a single Co adatom on Mo(110) with Mn in a quarter of its top layer
functional: GGA-PBEsol
remark: the added element's arrangement is assumed
energy change on exchange with a surface atom: 0.560 eV

Si0.5Ge0.5(100)(2×1) with one H per dimer atom, etch step F2(g) → 2 F (together on the site's own Si), with the surface's Ge-Si and Si-H parted, and Ge-H formed (the first reaction of F2 near the Si-Ge dimer bond of (*Ge)2(*GeH)SiH), near the site: one Ge atom starts bonded to H at 1.54, Si at 2.40, Si at 2.41, Si at 2.44 Å, 1.22 nm² cell
functional: r2SCAN+rVV10
remark: this method missed its lab check on barriers; another bond may react more easily; no saddle was found; one random arrangement of the alloy
activation energy referenced to the starting configuration of the path: 0.00 eV